Computed values

## MgSi₉C₉ (0001) surface (space group P3m1)
PBEsol results
surface energy: 1.96 J/m²

## Ag₂InBTe₄ (space group I4̄)
r2SCAN results
bulk modulus: 50 GPa

## LuPtSn (111) surface (space group F4̄3m)
r2SCAN results
surface energy: 1.25 J/m²

## TmTh₂Pt₂AgSn₃ (space group P3m1)
HSEsol results
remark: 4f moments left out
net magnetic moment: 0.00 μB per atom

## Sc₁₀O₆Se₉ (space group P1̄)
r2SCAN+rVV10 results
bulk modulus: 89 GPa

## Mg2CdSeS2 (space group Cmc21)
r2SCAN+rVV10 results
shear modulus: 18 GPa
Young's modulus: 48 GPa

## TiIrBi (space group F4̄3m)
Meep, on r2SCAN with the gap of HSE06 results
wire-grid extinction ratio at 365 nm: 33.1 dB
wire-grid transmittance at 365 nm: 64 %

## SnBi8Se (space group Imm2)
r2SCAN+rVV10, from the optical spectrum results
plasma energy of the free electrons: 1.60 eV

## LiAlWSiN4 (space group R3m), temperature: 300
r2SCAN results
mean lattice thermal conductivity with one isotope of each element at 300 K by the Boltzmann equation in r2SCAN: 110.16 W/(m K)
share of the heat-carrying phonons' scattering that is by four-phonon collisions at 300 K by the Boltzmann equation in r2SCAN: 1.9 %
free path beyond which half of the heat is carried at 300 K by the Boltzmann equation in r2SCAN: 139.7 nm

## fluorite titanium dioxide
r2SCAN results
formation energy: -3.04 eV per atom
lab value: TiO2 (phase not stated): formation enthalpy -939.7 kJ/mol, or -3.246 eV/atom (298.15 K)

## Cs₂PdI₂Cl₄ (112) surface (space group I4/mmm)
r2SCAN+rVV10 results
surface energy: 0.25 J/m²

## wurtzite lithium chloride
r2SCAN results
electronic permittivity by r2SCAN: 2.39
lab value: LiCl (rocksalt, Fm-3m): electronic permittivity 2.7 (long-wavelength electronic)

## BiMnAlO₅ (space group Pbam)
r2SCAN+U results
largest atomic moment: 2.58 μB
magnetisation: 0.00 T
lead of parallel spins over the best other order: -16 meV per magnetic atom

## PdPtBe₂ (space group P4/mmm), spin-orbit: if heavy
the Boltzmann equation for a metal (on r2SCAN's electron-phonon coupling, with PBEsol's spin-orbit correction) results
phonon-limited resistivity at 300 K in r2SCAN, with any correction for spin-orbit coupling: 7.84 μΩ cm
phonon-limited resistivity at 300 K along the best direction in r2SCAN, with any correction for spin-orbit coupling: 7.24 μΩ cm
ratio of the highest to the lowest resistivity by direction in r2SCAN, with any correction for spin-orbit coupling: 1.13
mean free path of electrons at 300 K in r2SCAN, with any correction for spin-orbit coupling: 18.3 nm
Drude lifetime of the electrons at 300 K in r2SCAN, with any correction for spin-orbit coupling: 13.8 fs
resistivity at 300 K of a square wire 8 nm wide in r2SCAN, with any correction for spin-orbit coupling: 18.7 μΩ cm

## MgSi₁₀C₁₀ (space group P3m1)
HSE06 results
volume: 10.7 Å³ per atom

## half-Heusler LuNiSb
r2SCAN results
bulk modulus: 106 GPa

## CaHBr (calcium hydride bromide) (space group P4/nmm)
r2SCAN+rVV10 results
density: 3.47 g/cm³
energy above competing phases: -41 meV/atom
cohesive energy: 3.56 eV/atom
lab value: density 3.38 g/cm³ (PbClF type, 298 K)

## CaAs₂O₆ (space group C2/c)
DD-r2SCANH with spin-orbit coupling results
theoretical band gap: 7.43 eV

## NaSH (sodium hydrosulfide) (space group P4/nmm)
HSE06 results
complexity factor of the holes in HSE06: 4.2
hole mass in HSE06, in the lightest direction: 1.14 mₑ
hole mass in HSE06, in the heaviest direction: 5.95 mₑ
least vertical distance from the holes' band to the next, near its edge, in HSE06: 0.06 eV
assured complexity factor of the holes in HSE06: 2.3
assured density-of-states mass of the holes in HSE06: 2.61 mₑ

## LuScH₂O₂ (space group P4̄m2)
r2SCAN results
volume: 10.6 Å³ per atom

## AlPSe4 (space group I-4)
r2SCAN results
formation energy: -0.48 eV per atom

## AgAuInGaTe3Se (space group P1)
r2SCAN results
energy above competing phases: 47 meV/atom

## CuAmO2 (space group P63/mmc), (11-20) surface
r2SCAN+U results
surface energy: 0.79 J/m²

## Ni₃Ge₄ (space group C2/m)
r2SCAN results
density: 7.88 g/cm³
energy above competing phases: 37 meV/atom
cohesive energy: 4.40 eV/atom
states at Fermi level: 0.41 per eV per atom